Calculated properties

formula; case; method; remark; Hf 4f7/2 binding energy shift relative to the substrate peak [eV]
aminated monoclinic HfO2(001) with 3.8 × 10¹⁴ cm⁻² bridging NH2 and 3.8 × 10¹⁴ cm⁻² bridging OH; "surface Hf atom (bonded to 6 O; 1.7 Å below the adsorbate-free surface's top heavy atom) beside intact adsorbed O3, surface coverage 0.95 nm⁻²"; HSE06 ΔSCF on r²SCAN+rVV10 geometries; "its lab check passed, but had no case like this; the surface is metastable, as it has a lower form; at best metastable, as a reacted form is lower; a bond of the surface opens; less sure for a transition metal in a compound"; 0.07